Computed values

We ran r2SCAN on HSE06 geometries on the point defect V_P in zinc blende indium phosphide (charge 0, spin 1/2, about D2d symmetry, nucleus: P with 4 In at 2.55 to 2.57 Å, 2.57 Å from the atom with the most spin, mean of 8 alike) (remark: this charge is never the stable one; a mean over unlike nuclei or directions; the isotropic part lacks core polarization) and found that its isotropic hfcc a(³¹P) is 86.8 MHz and its axial hyperfine parameter b of phosphorus-31 (with A∥ = a + 2b) is 12.7 MHz.
We ran r2SCAN on HSE06 geometries on V_Ga–V_P in zinc blende gallium phosphide (charge +1, spin 1/2, about Cs symmetry, nucleus: P with 3 Ga at 2.31 to 2.34 Å, 3.6 Å from the atom with the most spin, mean of 2 alike) (remark: the isotropic part lacks core polarization) and found that its isotropic hfcc a(³¹P) is 141 MHz and its axial hyperfine parameter b of phosphorus-31 (with A∥ = a + 2b) is 20.2 MHz.